Simulation summary

| Compound | Case | Method | Remark | Result |
|---|---|---|---|---|
| perovskite-phase SrTiO3 with Hf occupying 1 of the Ti sites in 4 formula units | (111) epitaxy on SrRuO3, misfit fully accommodated elastically, film symmetry P1 | HSE06 on r²SCAN+rVV10 geometries | not checked against measurements; for one orientation of the dopants | calculated bandgap 3.6 eV |
| the 180° domain wall on (10-10) in R3c LiNbO3 | the X wall, at +2% biaxial strain across the polar axis | HSE06 on r²SCAN+rVV10 geometries | not checked against measurements | calculated bandgap (of a single domain, on the supercell's k-mesh) 5.0 eV; calculated bandgap (with the walls, on the supercell's k-mesh) 4.1 eV; VBM energy measured from the VBM of a single domain 0.18 eV; conduction band edge relative to a single domain's -0.68 eV |
| BiAlO3 with the defect pyrochlore structure | stress-free, space group Cc | HSE06 on r²SCAN+rVV10 geometries | not checked against measurements; the defect-pyrochlore cell's phonons weren't tested | calculated bandgap 3.6 eV |
| wurtzite AlN with Zn on 2.08% of the cation sites and O on 2.08% of the anion sites | stress-free, one quasi-random Al47ZnN47O cell | HSE | this method missed its lab check | calculated bandgap (counting any defect levels) 5.3 eV |